Simulation summary

We ran r2SCAN on CsSrTlI₆ in P312 (remark: doubtful) and found that its hole eff. mass (directional harmonic avg.) is 2.173 m_e. We ran r2SCAN+D3(BJ) on TiPt₂S₃Se₃ in Cm (remark: doubtful) and found that its hole eff. mass (directional harmonic avg.) is 0.499 m_e. We ran PBEsol on AgBTeSe in I212121 (remark: doubtful) and found that its hole eff. mass (directional harmonic avg.) is 0.602 m_e. We ran TASK on Cd2Zn4SOTe4 in C2 and found that its hole eff. mass (directional harmonic avg.) is 0.315 m_e.